Calculated properties

- GeSb<sub>6</sub>Zr<sub>10</sub> in P-31m, trigonal: r2SCAN compression modulus 121 GPa
- Er<sub>6</sub>Ni<sub>2</sub>Sn in Immm, orthorhombic: r2SCAN compression modulus 64 GPa
- As<sub>4</sub>PdRh<sub>3</sub>Sr<sub>2</sub> in P-4m2, tetragonal: r2SCAN compression modulus 112 GPa
- Nb<sub>8</sub>Ta<sub>3</sub> in C2/m, monoclinic: r2SCAN compression modulus 182 GPa